First-principles data

## gas-phase reaction HfCp2Cl2 + H2O → HfCp2Cl(OH) + HCl
transition-state theory on ωB97M-V//PBE0-D3(BJ) results
remark: not checked against measurements; the saddle lies below the separated products; the barrier from the reactants' complex may be much higher
log10 of the rate per molecule in s⁻¹ under 100 Pa of the co-reactant (200 °C): -1.0
log10 of the rate per molecule in s⁻¹ under 100 Pa of the co-reactant (300 °C): -0.5
log10 of the rate per molecule in s⁻¹ under 100 Pa of the co-reactant (400 °C): -0.1